At the r2SCAN level, the (110) facet of boron nitride in F-43m, cubic (B atom 0.21 Å beneath the outermost atom of a relaxed 1×1 slab, B–N-terminated on both sides, thickness 19.1 Å, interlayer spacing 1.28 Å at the cleavage plane) shows an outward displacement from the ideal bulk position of -0.21 angstrom, an in-plane shift Δr∥ from the bulk lattice site of 0.19 angstrom, a Bader effective charge Q of 2.27 e and a d_min(B-N) of 1.453 angstrom.

According to PBEsol, the step along [3-31] on the (110) surface of MoSi2 (C11b structure, unreconstructed, one layer high, from the vicinal (2 1 -3) surface with terraces 3.4 Å wide, mean over the Si atoms with 6 neighbours within 3.13 Å) has an outward displacement from the bulk position normal to the vicinal surface of -0.11 angstrom and a mean bond-length relaxation (d − d_bulk)/d_bulk of -1.1 %.